First-principles data

## TiMnCu4Ga2 [No. 123], Hf_Ti defect, substitution level 1/4
PBEsol results
substitution energy E_sub: 0.10 eV

## magnesium boron nitride [No. 123], Be_B defect, substitution level 1/8
SOGGA results
remark: doubtful
substitution energy E_sub: 0.79 eV

## Ti2Ag [No. 139], Pb_Ag defect, substitution level 1/9
optPBE-vdW results
substitution energy E_sub: 0.33 eV

## AuGaSe2 [P42/m], P substituting for Se, 1 in 16
HSE06 results
substitution energy E_sub: 1.84 eV

## Ag2FeGeSe4 [No. 6], Al_Ge defect, substitution level 1/4
SevenNet-l3i5 (machine-learned potential) results
substitution energy E_sub: -1.42 eV

## InNbO4 [C2/m], Cd substituting for In, 1 in 6
MACE-MPA-0 (machine-learned potential) results
substitution energy E_sub: 1.65 eV

## wurtzite-stannite copper zinc germanium sulfide [No. 31], Te_S defect (site 2 of 3), substitution level 1/16
r2SCAN results
substitution energy E_sub: 1.27 eV

## Sr2AgGa [No. 38], K_Sr defect (next to 4 Ag and 3 Ga), substitution level 1/12
PET-OMat-S (machine-learned potential) results
substitution energy E_sub: 0.77 eV

## Pd3Cu7 [No. 2], Ni_Pd defect (next to 12 Cu), substitution level 1/9
HSE06 results
remark: doubtful: it includes the strain energy of another functional's geometry
substitution energy E_sub: 1.03 eV

## TiPt4Pd3Si8 [No. 6], Ga_Pt defect (site 3 of 4), substitution level 1/8
TM results
remark: doubtful: it includes the strain energy of another functional's geometry
substitution energy E_sub: 1.97 eV

## Nb13Pd3 [Amm2], Mo substituting for Nb (site 5 of 7), 1 in 26
PBEsol results
substitution energy E_sub: 0.18 eV

## MgPd2Cu [No. 139], Cd_Pd defect (site 1 of 2), substitution level 1/16
PET-MAD-S 1.6 (machine-learned potential) results
substitution energy E_sub: 0.58 eV